The (20-1) face of Zr2Te in C2/m (outermost layer Te, subsurface Zr and Zr) was studied in r2SCAN+rVV10, where its surface formation energy equals 1.24 J/m^2. The (100) face of BaB6 in Pm-3m (outermost layer half a plane of Ba, subsurface B) was studied in DFT (r2SCAN), where its surface formation energy equals 2.45 J/m^2. Within DFT (r2SCAN), the (010) face of Rb2Pb4O7 in P-1 (outermost layer Rb2PbO2, subsurface O) is found to have a surface formation energy of 0.31 J/m^2. The (100) surface of CdO in F-43m (ending in half a plane of Cd over O) was studied in DFT (r2SCAN), where its surface formation energy equals 1.39 J/m^2. As measured, CdO (Fm-3m) has a mean surface energy of 0.5 J/m² (rough surface enthalpy from heat of dissolution of powder, heat of solution calorimetry).